Simulation summary

Crystal & Space group & Theory & Remark & Magnetization M [μB per atom] \\
\hline
Cs4MnFe3O8 & P42/m & HSE06 & - & 0.06 \\
Mg$_5$CdO$_6$ & #12 & r2SCAN & - & 0.00 \\
W$_2$MoO$_7$ & #4 & r2SCAN+U+rVV10 & the magnetic order is undecided & 0.40 \\
Fe$_2$CuAuP$_2$ & #11 & r2SCAN+rVV10 & - & 0.00 \\
SiSe & #12 & r2SCAN+rVV10 & - & 0.00 \\
ZrTaOs & #74 & r2SCAN & - & 0.00 \\
1T-MnTe$_2$ & - & HSE06+D3 & - & 1.08 \\
CeTh2P2N2 & R-3m & r2SCAN & - & 0.00 \\
MoGeBi & #139 & r2SCAN+rVV10 & the magnetic order is undecided & 0.00 \\
RhNbF$_8$ & #12 & r2SCAN+rVV10 & - & 0.00 \\
HfRu2Te6 & R-3m & r2SCAN+rVV10 & - & 0.00 \\
LiTi(HF$_2$)F$_4$ & #2 & HSEsol & - & 0.00 \\
Cr$_3$Fe$_3$Ge$_2$B & #189 & r2SCAN & - & 0.00 \\
MgScAlHfO$_6$ & #146 & r2SCAN & - & 0.00 \\
SmRb3Sb2 & Cmce & r2SCAN+rVV10 & 4f moments left out & 0.00 \\
Sc$_2$SnO$_5$ & #9 & r2SCAN+rVV10 & - & 0.00 \\
Ti$_6$Co$_2$AuC$_6$ & #67 & r2SCAN & the magnetic order is undecided & 0.00 \\
Th$_5$Ir$_2$H$_8$O$_6$ & #139 & r2SCAN+rVV10 & the magnetic order is undecided & 0.03 \\
Co$_5$Pd$_3$ & #129 & r2SCAN & - & 1.35 \\
Mn$_2$BiSb & #99 & r2SCAN & the magnetic order is undecided & 0.00 \\
Ge3O5 & P1 & r2SCAN & - & 0.00 \\
Au2(O2)F6 & C2/m & r2SCAN+rVV10 & - & 0.00 \\
MnZn2Ga2P4 & Pbcm & r2SCAN+rVV10 & - & 0.00 \\
Mg3ScAlN4 & Pna21 & r2SCAN & - & 0.00 \\
CrNiAg$_2$ & #28 & r2SCAN & the magnetic order is undecided & 0.15 \\
MgScGaO$_4$ & #91 & r2SCAN+U & - & 0.00 \\
VPS3 & C2/m & r2SCAN+rVV10 & - & 0.00 \\
MgTi2Au & F-43m & r2SCAN & - & 0.77 \\
ZnAl$_2$GeSe$_6$ & #1 & r2SCAN+rVV10 & - & 0.00 \\
Li$_2$CuVO$_4$ & #7 & r2SCAN+U & - & 0.00 \\
Li2AgVO4 & Pmn21 & HSEsol & - & 0.00 \\
AgTiO3 & Cmmm & HSE06 & - & 0.00 \\